Simulation summary

Si3H8 on the Si-terminated (112) surface of tetragonal MoSi2 bearing 2.4 (CH3)3CN species per nm² (slab cell with a surface area of 1.65 nm²) was studied in optB88-vdW//rev-vdW-DF2 (remark: the same calculation in rev-vdW-DF2 missed its lab check on clean surfaces), where its adsorption energy (negative if bound) equals -0.57 eV.
SiMe3Cl adsorbed on Ge(111), with one Cl on each top Ge atom (undissociated, 0.80 molecules/nm²) was studied in ωB97M-V//r²SCAN+rVV10 (remark: not checked against measurements), where its adsorption energy (negative if bound) equals -0.33 eV.
F* on Al-terminated Al3Ta(110) with C preadsorbed at a coverage of 8.6 nm⁻² (slab cell with a surface area of 1.4 nm²) was studied in rev-vdW-DF2 (remark: this method missed its lab check on clean surfaces; the surface itself rearranges; the layer rearranges into a lower form than its reference; an adsorbed state may be short-lived; the layer has a lower arrangement that the search missed; may include a further rebuilding of the surface), where its adsorption energy (negative if bound) equals -6.58 eV.
Within RPBE//rev-vdW-DF2, SiH2I2 adsorbed at 5.7 Cl nm⁻² precoverage on the Ni-terminated δ-Ni2Si(100) surface (axes b<a<c) (slab cell with a surface area of 1.05 nm²) (remark: the same calculation in rev-vdW-DF2 missed its lab check on clean surfaces; an adsorbed state may be short-lived; it may split as it lands) is found to have an adsorption energy (negative if bound) of 0.00 eV.
the Al(CH3)3 adsorbate on the CoAl(110) slab with mixed Al–Co termination and a pre-existing adlayer of 6.6 CH3 units per nm² (slab cell with a surface area of 0.91 nm²) was studied in r²SCAN+rVV10//rev-vdW-DF2 (remark: the same calculation in rev-vdW-DF2 missed its lab check on clean surfaces; the slab's lower magnetic state isn't used), where its adsorption energy (negative if bound) equals -0.56 eV.
InMe3 adsorbed on amorphous Si3N4 with 4.3 F and 4.3 NH per nm² (coverage 0.86 per nm², intact) was studied in HSE06-D3//r²SCAN+rVV10 (remark: not checked against measurements; one small patch, and a learned potential made the glass; the surface is metastable, as it has a lower form), where its adsorption energy (negative if bound) equals -0.90 eV.
Within ωB97M-V//r²SCAN+rVV10, dicobalt hexacarbonyl tert-butylacetylene adsorbed on fluorinated bixbyite In2O3(111), with 3.4 bridging F per nm² (coverage 0.56 per nm², intact) (remark: not checked against measurements) is found to have an adsorption energy (negative if bound) of -1.17 eV.
Within ωB97M-V//r²SCAN+rVV10, PH3 adsorption on the bare tetragonal-phase SrTiO3(001) slab, SrO termination (undissociated, 0.83 molecules/nm²) (remark: not checked against measurements; the real surface's reconstruction is left out) is found to have an adsorption energy (negative if bound) of -0.40 eV.
Within r²SCAN+rVV10//rev-vdW-DF2, Ti(CH3)2Cp2 adsorbed on Si-terminated C54-TiSi2(111) precovered with 7.7 CH3 per nm² (slab cell with a surface area of 1.82 nm²) (remark: the same calculation in rev-vdW-DF2 missed its lab check on clean surfaces; the surface itself rearranges) is found to have an adsorption energy (negative if bound) of -0.63 eV and a change in adsorption energy from the clean surface (positive if weaker) of 0.08 eV.
CF2O on Rh(100) was studied in r²SCAN+rVV10//rev-vdW-DF2 (remark: the same calculation in rev-vdW-DF2 missed its lab check; some starts fell apart, so it may be short-lived), where its adsorption energy (negative if bound) equals -1.10 eV and its formation energy (against H2O(g), CH4(g), HF(g) and H2(g)) equals 1.90 eV.
HCOOH adsorbed on Mo(110) precovered with 1.1 PhMe per nm² (slab cell with a surface area of 1.75 nm²) was studied in rev-vdW-DF2 (remark: this method missed its lab check on clean surfaces), where its adsorption energy (negative if bound) equals -1.69 eV.
AlH2(Me-amd) adsorbed on the Al/Ru-terminated (110) surface of RuAl (Me-amd: N,N'-dimethylacetamidinate) was studied in r²SCAN+rVV10//rev-vdW-DF2 (remark: the same calculation in rev-vdW-DF2 missed its lab check; the slab's lower magnetic state isn't used), where its adsorption energy (negative if bound) equals -4.41 eV and its formation energy (against Al(s), CH4(g), NH3(g) and H2(g)) equals 0.34 eV.
Within rev-vdW-DF2, the SiH2I2 adsorbate on the Si termination of CoSi2(111) with an existing PF3 adlayer (1.8 PF3 nm⁻²) (slab cell with a surface area of 1.12 nm²) (remark: this method missed its lab check on clean surfaces) is found to have an adsorption energy (negative if bound) of -0.66 eV and a change in adsorption energy from the clean surface (positive if weaker) of -0.13 eV.
Within optB88-vdW//rev-vdW-DF2, SiHBr3 adsorbed on Si-terminated Mo5Si3(110) (remark: the same calculation in rev-vdW-DF2 missed its lab check) is found to have an adsorption energy (negative if bound) of -0.63 eV and a formation energy (against HBr(g), SiH4(g) and H2(g)) of -2.99 eV.
CO2 adsorbed on bare hexagonal La2O3(0001) (coverage 0.83 per nm², intact) was studied in rev-vdW-DF2//r²SCAN+rVV10 (remark: a bond of the surface opens), where its adsorption energy (negative if bound) equals -1.09 eV.
Within RPBE//rev-vdW-DF2, atomic Cl adsorbed on Ru(0001) precovered with 9.8 O per nm² (1.02 nm² cell) (remark: the same calculation in rev-vdW-DF2 missed its lab check on clean surfaces) is found to have an adsorption energy (negative if bound) of -2.48 eV and a change in adsorption energy from the clean surface (positive if weaker) of 0.91 eV.
Within r²SCAN+rVV10, acetylacetone (enol) adsorbed on GaN(0001), with three Cl for every four top Ga atoms (undissociated, 0.95 molecules/nm²) (remark: not checked against measurements; the slab has an unscreened polarization field) is found to have an adsorption energy (negative if bound) of -0.48 eV.
Within rev-vdW-DF2//r²SCAN+rVV10, hexafluorobutadiene adsorbed on α-cristobalite SiO2(101) with 4.9 F per nm² (undissociated, 0.61 molecules/nm²) (remark: not checked against measurements) is found to have an adsorption energy (negative if bound) of -0.34 eV.
Within optB88-vdW//rev-vdW-DF2, Al(dmap)(CH3)2 adsorbed on Al-terminated θ-CuAl2(001) precovered with 3.3 dmap per nm² (1.83 nm² cell, dmap: 1-dimethylamino-2-propoxide) (remark: the same calculation in rev-vdW-DF2 missed its lab check on clean surfaces) is found to have an adsorption energy (negative if bound) of -0.86 eV.
SiH2(NHtBu)2 adsorbed on a free monolayer of WS2 (undissociated, 0.72 molecules/nm²) was studied in rev-vdW-DF2//r²SCAN+rVV10 (remark: not checked against measurements), where its adsorption energy (negative if bound) equals -0.63 eV.
HCl adsorbed on the mixed nickel/silicon-terminated (111) face of NiSi already covered with 2.6 hydrogen atoms per square nanometer (slab cell with a surface area of 1.16 nm²) was studied in r²SCAN+rVV10//rev-vdW-DF2 (remark: the same calculation in rev-vdW-DF2 missed its lab check on clean surfaces), where its adsorption energy (negative if bound) equals -0.24 eV and its change in adsorption energy from the clean surface (positive if weaker) equals 0.06 eV.
Within ωB97M-V//r²SCAN+rVV10, NO/fluorinated β-Ga2O3(010) (F_t 2.9 nm⁻², F_br 8.7 nm⁻²) (undissociated, 0.73 molecules/nm²) (remark: not checked against measurements; the surface is metastable, as it has a lower form) is found to have an adsorption energy (negative if bound) of -0.60 eV.
SiCl4 adsorbed on Si-terminated NiSi2(111) precovered with 5.2 Cl per nm² (slab cell with a surface area of 1.15 nm²) was studied in RPBE//rev-vdW-DF2 (remark: the same calculation in rev-vdW-DF2 missed its lab check on clean surfaces), where its adsorption energy (negative if bound) equals 0.19 eV and its change in adsorption energy from the clean surface (positive if weaker) equals -0.04 eV.
Within r²SCAN+rVV10, C2H2 adsorbed on bare monoclinic HfO2(-111) (coverage 0.76 per nm², intact) is found to have an adsorption energy (negative if bound) of -1.22 eV.